First-principles data

Crystal; System; Method; Remark; Result
Ge(100)-(2×1), with one H on each dimer atom; etch step (*Ge)2(*GeH)GeH + HF(g) + H2O(g) → (*Ge)2GeHF + *GeH2 + H2O(g) (HF breaking the Ge-Ge dimer bond, with H2O as the proton's relay), 1.28 nm² cell; rev-vdW-DF2//r2SCAN+rVV10; not checked against measurements; pre-reaction coadsorption energy of the two molecules (negative values indicate binding) -0.74 eV
low-cristobalite SiO2(101) with 4.9 NH2 per square nanometre; etch step (*O)3Si(NH2) + HF(g) + H2O(g) → (*O)2SiF(NH2) + *OH + H2O(g) (HF breaking the Si-O back bond, with H2O as the proton's relay), in-plane cell area of 1.63 nm²; HSE06-D3(BJ)//r2SCAN+rVV10 with a ωB97M-V cluster correction; "not checked against measurements; the surface is metastable, as it has a lower form"; "pre-reaction coadsorption energy of the two molecules (negative values indicate binding) -1.21 eV; E_rxn (non-interacting products minus non-interacting reactants) 0.50 eV; ΔE (separated reactants → adsorbed products) -0.13 eV"
beta-Si3N4 (0001) surface bearing 6.0 NH2 and 6.0 NH per nm²; etch step (*N)2(*NH)Si(NH2) + HF(g) + H2O(g) → (*N)2(*NH)SiF + H2O(g) + NH3(g) (HF replacing NH2, with H2O as the proton's relay), cell area 1.50 nm²; HSE06-D3(BJ)//r2SCAN+rVV10; not checked against measurements; "ΔE_co-ads of the two molecules prior to reaction (negative means binding) -1.37 eV; energy of the separated products relative to the separated reactants -0.89 eV; ΔE_rxn (separated reactants → adsorbed products, before desorption) -1.76 eV; total desorption energy of both volatile products 0.86 eV"